Simulation summary

With RPBE + a wind-force scattering model, we obtain for the impurity-diffusion jump of one cobalt atom into a neighboring iridium vacancy in iridium (Ir) in Fm-3m, No. 225 (d = 2.72 Å, Δ(x, y, z) = (0, 0.5, 0.5) in fractional coordinates) (remark: the same calculation in r2SCAN missed its lab check; the saddle point is unconfirmed; its sign is often wrong in transition metals) a K (= Z*_w·ρ, j ∥ jump direction, negative along the electron flow) of 47 micro-ohm cm.

With optB88-vdW//rev-vdW-DF2, we obtain for the reaction Ni(iPr-amd)2(g) + 2 SiH3CH3(g) → NiSi2(s) + 2 CH3CH(CH3)NC(CH3)NC(CH3)CH3(g) + 3 H2(g) + 2 CH4(g) (iPr-amd: N,N'-diisopropylacetamidinate) (remark: this method missed its lab check, putting depositions too far uphill) a ZPE-uncorrected reaction energy (electronic energies only) of -0.72 eV, a reaction free energy ΔG(T = 200 °C, p_i = 1 bar for each gas) of -3.59 eV, a reaction free energy ΔG(T = 300 °C, p_i = 1 bar for each gas) of -4.12 eV and a reaction free energy ΔG(T = 400 °C, p_i = 1 bar for each gas) of -4.65 eV.

With optB88-vdW//r2SCAN+rVV10, we obtain for the reaction C4H9S* + H* → BuSH at a full inhibitor layer of butanethiol (bound by BuSH + OH* → C4H9S* + H2O; 5.2 per nm²) on amorphous InGaZnO4 film surface with an areal OH density of 6.9/nm² (lateral cell area: 1.16 nm²) (remark: r2SCAN+rVV10 missed its lab check on layers' densities and losses; one patch of a glass that a learned potential made; the slab has a lower form) an energy barrier of 1.14 eV, an E_rxn, adsorbed final state of 0.96 eV, a reaction energy with products at infinite separation of 2.02 eV and an E_des of the gaseous product of 1.06 eV.

Calculations on the reaction Ru(tmm)(CO)3 → Ru(tmm)(CO)2* + CO (Ru(tmm)(CO)3 = tricarbonyl(trimethylenemethane)ruthenium) at a full inhibitor layer of pyridine (bound by pyridine + H* → C5H6N*; 1.4 per nm²) on amorphous TiO2 film surface with an areal OH density of 4.1/nm² (lateral cell area: 1.46 nm²) with rev-vdW-DF2//r2SCAN+rVV10 (remark: not checked against measurements; one patch of a glass that a learned potential made; the reference layer relaxed to a lower form) yield a reaction energy to the adsorbed products, relative to the separated reactants of 0.57 eV.

Calculations on the aqueous conversion of [AsO(OH)3] (tetrahedral, singlet) to [As(OH)5] (trigonal bipyramidal, singlet) (balanced by liquid water) with ωB97M-V/SMD//B3LYP-D4 with no outer waters (remark: not checked against measurements) yield a standard Gibbs free energy change at 25 °C of 17.1 kJ/mol.

Calculations on one Kr atom in non-crystalline SiO2 (most stable site in a single supercell, center 3.57 Å from the nearest unperturbed host atom, shortest guest–host distance d(Kr–O) = 3.58 Å, static) with r2SCAN+rVV10 (remark: a learned potential made the glass) yield a highest harmonic frequency of the guest (host atoms fixed) of 30 cm^-1 and a 2nd highest guest harmonic frequency in the frozen-host approximation of 20 cm^-1.

With PBEsol on HSE06 geometries, we obtain for a hydrogen interstitial defect next to a chlorine-on-oxygen substitution (H_i–Cl_O) in sapphire (alumina) (charge +1, spin 1/2, about C1 symmetry, nucleus: Al with 5 O at 1.78 to 2.04 Å, 1 H at 1.83 Å and 1 Cl at 2.26 Å, 1.83 Å from the atom with the most spin) (remark: this charge is never the stable one) a quadrupole coupling constant C_Q(²⁷Al) of -4.23 MHz and a net spin within the atom's Voronoi cell of 0.014 electrons.

Calculations on Zn on Si's site in 3C-SiC in F-43m (neutral, 2 unpaired electrons, 1e20 defects/cm³, 300 K, relaxation-time approximation) with PBEsol (partly with r2SCAN force constants) + T-matrix and Boltzmann transport (remark: the same calculation in r2SCAN missed its lab check; leaves out scattering by the defect's spin or reorientation; may not be converged in the phonon mesh; rough, as its spin state depends on the k-points) yield a 50% accumulation frequency of the lattice thermal conductivity of 2.0 THz and a phonon mean free path at 50% cumulative thermal conductivity of 1300 nm.

Calculations on the gas-phase reaction SiBrI3 → SiBrI2 + I with optB88-vdW//PBE0-D3(BJ) yield a ΔH_r(T = 298 K) of 251.9 kJ/mol.

Calculations on the gas-phase dissociative ionization e⁻ + SbEt3 → SbEt2⁺ + C2H5 + 2 e⁻ with B2GP-PLYP-D3(BJ)//ωB97X-D3(BJ) (remark: not checked against measurements) yield a 0 K thermochemical threshold energy of 9.58 eV.

With RPBE, we obtain for the Σ79 (10 7 3)[-111] symmetric tilt grain boundary in bcc Mo (remark: the same calculation in r2SCAN missed its lab check) a grain boundary energy of 1.889 J/m^2.

With scalar-relativistic r2SCAN, we obtain for the N + Pt system (two neutral atoms in free space) (lowest electronic state found, unrestricted calculation) a ⟨S²⟩ at 0.2 Å of 0.76, a ⟨S²⟩ at 0.25 Å of 0.76, a ⟨S²⟩ at 0.3 Å of 0.76, a ⟨S²⟩ at 0.35 Å of 0.76, a ⟨S²⟩ at 0.4 Å of 3.76 and a ⟨S²⟩ at 0.45 Å of 3.76.